Formula, Symmetry, Case, Theory, Remark, Result
zircon-type HfSiO4, -, "pair made of a silicon-on-hafnium antisite defect and a phosphorus dopant on a silicon site, most favourable atomic arrangement for each defect charge", HSE, not checked against measurements, "lowest principal value of the elastic dipole tensor for q = -1, EF = E_VBM (positive = expansive) 6.3 eV; middle of the three eigenvalues of the elastic dipole P, charge state q = -1, Fermi level pinned at the VBM, P > 0 for expansion 11.8 eV; highest principal component of the elastic dipole tensor, P_max (charge state -1, Fermi level at the valence band maximum, positive for expansion of the host) 14.0 eV"
non-crystalline In-Ga oxide of metal composition In:Ga = 1:1, -, "O atom (neighbours Ga at 1.88 Å (which has 4 O), In at 2.08 Å (5 O), In at 2.18 Å (5 O)), non-defective cell, melt-quench realization 6, spectrum broadened by 1 eV, photon energies calibrated using the experimental ZnO peak", r2SCAN with a full core hole, such values missed their lab check; a learned potential made the glass, leading-edge position of the O K-edge XAS at σ_abs = 0.25 Mb 532.21 eV; spectral centroid Ec of the oxygen K-edge absorption in the range 528 to 548 eV 538.40 eV; O K-edge XAS peak position (1st of 2 peaks) 533.7 eV; hν at the 2nd of 2 O K-edge absorption maxima 538.7 eV
monoclinic (P21/c) HfO2 with Y on 12.5% of the cation sites and W on 6.25% of the cation sites, -, "stress-free, one quasi-random Hf26Y4W2O64 cell", DFT-LDA, -, mean static k value at fixed strain 18.5; lowest principal clamped static permittivity ε^S 14.9; intermediate principal component of the static permittivity tensor (clamped) 19.4; largest principal static dielectric constant at fixed strain 21.4
ordered Ga0.875Al0.125As, "F-43m, #216", "hafnium dopant on a gallium site, ordered alloy, 24g site, 4 As neighbours at a mean 2.46 Å", DD-RSH-CAM, this method missed its lab check, upper limit of the stable charge-state range 1 e; lowest stable charge state q 0.00 e
interstitial In near the interface of amorphous SiO2 on amorphous InGaZnO4 (model 2), -, "0.6 Å into the amorphous SiO2 from interface 1, bonded to 6 O at charge +3, bonded to 6 O at charge +1", r²SCAN, one site in one model; one charge is only metastable; includes a wider rearrangement of the stack; not converged with the cell's size; the same calculation in HSE06 missed its lab check, "ε(+3/+2) − E_VBM, a-InGaZnO4 2.27 eV; ε(+3/+1) − E_VBM, a-InGaZnO4 1.61 eV"
bare GaN(10-10), -, "reaction Si2Cl6 → SiCl3* + SiCl3* (dissociative adsorption; SiCl3 = trichlorosilyl), 0.99 nm² cell", r2SCAN+rVV10, charges from the smooth valence density, "total Bader charge of the atoms that came from the gas (after the step, with any gaseous product gone) 0.43 e"
ethanol on the clean Ag(111) surface, -, "adsorbed without dissociation, 0.87/nm²", r2SCAN+rVV10, this method missed its lab check, ΔE_ads (negative means binding) -0.55 eV
alpha-Al2O3, R-3c, "P on O's site, charge 0, C2 symmetry, atom: the defect's P, with 4 Al as neighbours", RPBE at r2SCAN's lattice, -, Einstein frequency along the stiffest axis (all other atoms fixed) 594 1/cm
BN, F-43m, "C on B's site next to O on N's site, charge +1, spin 1/2, about C3v symmetry, nucleus: B with 4 N at 1.55 to 1.60 Å, 2.57 Å from the atom with the most spin, mean of 6 alike", PBEsol on HSE06 geometries, -, a_iso(¹¹B) 5.40 MHz; b(¹¹B) (A∥ = a + 2b) 1.32 MHz; ¹¹B nuclear quadrupole coupling eQV_zz/h 0.57 MHz; net unpaired spin inside the atomic Voronoi polyhedron 0.009 electrons
"hydroxylated monoclinic HfO2(-111), with 2.3 terminal OH, 2.3 bridging OH and 2.3 H2O per nm²", -, "surface Hf atom (bonded to 6 O, and to O of the adsorbate; 1.9 Å below the adsorbate-free surface's top heavy atom) beside reacted hexafluoroacetylacetone (enol) (split into C5HF6O2 (on Hf) and H (on O)), coverage 0.76 per nm²", HSE06 ΔSCF on r2SCAN+rVV10 geometries, "its lab check passed, but had no case like this; other products may be lower; less sure for a transition metal in a compound", binding energy offset of the hafnium 4f7/2 photoemission peak from the substrate's own peak 0.53 eV
non-crystalline In–Ga–Zn oxide with [In]:[Ga]:[Zn] = 2:3:1, -, "O atom (bonded to 1 In, 1 Ga and 1 Zn; to 2 In, 1 Ga and 1 Zn without the defect; 3.75 Å from the defect) at an O vacancy holding one H (charge +1; as H on metal; the missing O was bonded to 2 Ga and 1 Zn; nearest metals Ga at 1.7 Å, Ga at 1.7 Å, Zn at 2.6 Å, Ga at 3.5 Å and Zn at 3.5 Å)", r²SCAN, "not checked against measurements; a learned potential made the glass; includes a lasting rearrangement of the glass; without the cell's charged background, about 0.2 eV higher per unit of positive charge; with the core hole its sign may differ", initial-state oxygen 1s core-electron binding energy minus its mean value in the film without defects 0.09 eV; initial-state O 1s core-level binding energy shift relative to the same atom in the defect-free structure -0.17 eV
m-ZrO2, -, "gallium dopant on a zirconium site, charge +2, spin 3/2, about C1 symmetry, nucleus: Zr with 7 O at 2.02 to 2.29 Å, 2.29 Å from the atom with the most spin", HSE, "a lower, rearranged state exists; the isotropic part is numerically unsure by about 3 MHz; the isotropic part lacks core polarization", zirconium-91 principal hyperfine coupling (smallest in magnitude) 5.52 MHz; A(⁹¹Zr) principal value (middle in magnitude) 6.21 MHz; ⁹¹Zr hyperfine interaction tensor eigenvalue of greatest magnitude 6.66 MHz
the gas-phase ligand exchange SiH2I2 + Ga(CH3)3 → SiHI2CH3 + GaH(CH3)2, -, -, PBE0-D3(BJ)//ωB97X-D3(BJ), not checked against measurements, "Δ‡H at 298 K (singlet PES, referenced to separated reactants) 66.7 kJ mol⁻¹"
the aqueous cleavage of the Si-Ge bond of SiH3-GeH3 (a cluster model of SiGe) by acid hydrolysis with H3O⁺, -, "3 further explicit waters, etchant at 1 mol/L, direct path with no adduct", ωB97M-V/SMD//B3LYP-D4, "this method missed its lab check; probably too high, as the hydronium must stay beside the bond; ωB97M-V's barriers for Ge and SiGe are far above those from measured etch rates", "ΔG‡ at 25 °C (maximum rise in G from the reactants or any prior minimum) 158.7 kJ mol⁻¹; log₁₀(k_TST/s⁻¹) per bond (25 °C, [etchant] = 1 M) -15.0; log k2 (Eyring, per bond, k2 in M⁻¹ s⁻¹, 25 °C, infinite dilution) -15.0"
aqueous-phase Ti–O bond scission in the TiO2 cluster model Ti(OH)3-OTi(OH)3 by CH3COOH, -, "1 M etchant, 3 more waters treated explicitly, bond from the metal to the incoming group forms first", LC-ωPBE-D3(BJ)/SMD//B3LYP-D4, "this method missed its lab check; includes the metal's uptake of water; the metal may hold too few waters; forms with a further bridge, which can be much lower, were left out", "Gibbs free energy of the reactant complex relative to the separated reactants at 25 °C 0.9 kJ mol⁻¹; ΔG‡(TS1) vs. separated reactants (Ti–O formation, 25 °C) 7.9 kJ mol⁻¹; Gibbs free energy of the first intermediate (bond intact, new non-water ligand on the metal) relative to the separated reactants at 25 °C -10.6 kJ mol⁻¹; ΔG(separated reactants → TS2) at 25 °C (H transfer) 5.5 kJ mol⁻¹; relative free energy of the bond-intact second intermediate bearing a new non-aqua ligand on the metal (25 °C, sum of isolated reactants set to zero) 1.6 kJ mol⁻¹; relative free energy of the product complex (PC) at 25 °C, with the sum of the isolated reactants set to zero 23.3 kJ mol⁻¹"
non-crystalline Ga-Zn oxide of metal composition Ga:Zn = 1:2, -, "Zn atom (bonded to 4 O at 1.90 to 2.08 Å), melt-quench model no. 3, without defects", r2SCAN with semicore states, such values missed their lab check; a learned potential made the glass, ⁶⁷Zn quadrupolar coupling constant C_Q -22.6 MHz
substitutional As on the Ga site near the interface of Al2O3 on cation-terminated In0.5Ga0.5As(001), -, "at 6.5 Å into In0.5Ga0.5As off interface 1, the cation-terminated In0.5Ga0.5As (001) upper face bordering Al2O3, with bonds to 4 As", HISS, one site in one model; the same calculation in HSE06 missed its lab check, "ε(+1/0) − E_VBM, In0.5Ga0.5As 0.57 eV"
the reaction Co(tmeda)Cl2(g) + 2/3 BH3(g) → Co(s) + CH3N(CH3)CHCHN(CH3)CH3(g) + 2/3 BCl3(g) + 2 H2(g), -, tmeda: tetramethylethylenediamine, rev-vdW-DF2, "this method missed its lab check, putting depositions too far uphill", electronic reaction energy ΔEr 0.04 eV; reaction Gibbs energy at 200 °C with all gaseous species at partial pressures of 1 bar -1.55 eV; reaction Gibbs energy at 300 °C with all gaseous species at partial pressures of 1 bar -1.80 eV; reaction Gibbs energy at 400 °C with all gaseous species at partial pressures of 1 bar -2.06 eV
unsupported 6-cation-layer slab model of the rutile (P42/mnm) TiO2 (110) surface, -, "Ta,N co-doped 2×1 cell, 1 Ta on Ti and 1 N on O per 38 Å² cell, bare, dopants in the second cation layer", PBEsol on r2SCAN+rVV10 geometries, the same calculation in r2SCAN+rVV10 missed its lab check, "tantalum segregation energy relative to the mid-slab position, negative values favorable -0.114 eV per Ta"
"C adatom dangling bond above a second-layer C, backed by three Si, near the SiO2/4H-SiC interface on the polar faces", -, "0.5 Å into the amorphous SiO2 from interface 1, the Si face, (0001), of 4H-SiC against SiO2, total charge 0, reaction: C• + HF → C-F + H", r2SCAN+rVV10, "one path at one site in one model; a route with other bond changes is lower; the released atom ends up bonded, not free; an end point may not be fully relaxed; more than one step, with one saddle converged; the path dips below its start; not checked against measurements", activation barrier in the forward direction 1.53 eV
clean InN(0001)-2×2 with In adatoms, -, "neutral P atom on N's site, 1.30 nm² cell", rev-vdW-DF2//r2SCAN+rVV10, r2SCAN+rVV10 missed its lab check; includes a rearrangement of the surface, "segregation energy from layer 6 to layer 4, negative if favorable -0.22 eV"
CoFe, "Pm-3m, #221", "under (110)[001] shear, all other stress components relaxed", GGA-PBEsol, -, ΔV/V0 at shear strain γ = 1.4% 0.0 %; ΔV/V0 at shear strain γ = 3.5% 0.1 %; ΔV/V0 at shear strain γ = 7% 0.4 %; ΔV/V0 at shear strain γ = 10.5% 0.8 %; ΔV/V0 at shear strain γ = 14% 1.4 %; ΔV/V0 at shear strain γ = 17.5% 2.1 %
zinc-blende GaP, -, "tungsten dopant on a gallium site, charge +1, spin 1, about Td symmetry, nucleus: W with 4 P at 2.36 Å, part of the defect and with the most spin", r2SCAN on HSE06 geometries, "transition-metal guests' couplings missed their lab check; the orbital term is left out, and may be large; the isotropic part lacks core polarization; in a test radical the isotropic part was over 25% off the all-electron value", axial part b of the tungsten-183 hyperfine interaction (A∥ = a_iso + 2b) 0.00 MHz
Cl substituting for Si at the coincidence interface of tetragonal MoSi2(110) with Ru(0001), -, "lowest-energy site, 1 solute atom per 1.24 nm², 7:19 coincidence of surface unit cells, 4.2° in-plane rotation, Ru strained by 1.6% and 1.3%", r²SCAN, "an idealized interface, with no sites tried inside the Ru", solute-to-nearest-Ru distance for the Cl solute 2.32 Å; solute-to-nearest-Mo distance for the Cl solute 2.56 Å; solute-to-nearest-Si distance for the Cl solute 2.76 Å; Bader charge on the Cl solute atom -0.67 e; Voronoi volume of the Cl solute 14.6 Å3